## In3Ga3WO12 (R3), neutral Ga-on-In antisite, 38-atom cell
DD-r²SCANH results
theoretical largest eigenvalue gap in the neighborhood of the Fermi level: 4.601 eV
theoretical E_gap (HOMO-LUMO): 4.601 eV

## LiZrCoGe (F-43m)
GW (G0W0@r²SCAN) results
theoretical largest eigenvalue gap in the neighborhood of the Fermi level: 1.449 eV
theoretical E_gap (HOMO-LUMO): 1.449 eV

## SrGeP2O8 (C2/c), neutral interstitial phosphorus (P_i), 48-atom cell
DD-PBE0 results
theoretical largest eigenvalue gap in the neighborhood of the Fermi level: 4.111 eV
theoretical E_gap (HOMO-LUMO): 4.111 eV
net spin magnetization integrated over the cell: 1 μB
highest spin magnetic moment among all atomic sites: 0.169 μB

## HgZn2SSe2 (P3m1), lithium dopant on a mercury site (LiHg), 1 in 4
HSE06 results
remark: doubtful
theoretical largest eigenvalue gap in the neighborhood of the Fermi level: 1.455 eV
net spin magnetization integrated over the cell: 0.000 μB
highest spin magnetic moment among all atomic sites: 0.000 μB

## wurtz-stannite Cu2HgSiS4, lead dopant on a mercury site (PbHg), 1 in 4
LAK results
theoretical largest eigenvalue gap in the neighborhood of the Fermi level: 1.021 eV
theoretical E_gap (HOMO-LUMO): 1.021 eV

## ordered Mg0.2Cd0.8Se (I-4), bromine dopant on a selenium site (BrSe) (next to 4 Cd), 1 in 15
HSE06 results
theoretical largest eigenvalue gap in the neighborhood of the Fermi level: 1.772 eV
theoretical E_gap (HOMO-LUMO): 0.000 eV

## ordered In0.25Al0.75N (Cmmm), scandium dopant on an indium site (ScIn), 1 in 4
GW (G0W0@r²SCAN) results
theoretical largest eigenvalue gap in the neighborhood of the Fermi level: 4.571 eV
theoretical E_gap (HOMO-LUMO): 4.571 eV

## CsCeCdSe3 (cesium cerium cadmium selenide) (Cmcm), barium dopant on a cesium site (BaCs), 1 in 6
HSE06 results
remark: doubtful
theoretical largest eigenvalue gap in the neighborhood of the Fermi level: 2.794 eV
experimental value: undoped CsCeCdSe3 (orthorhombic, Cmcm): band gap 2.4 eV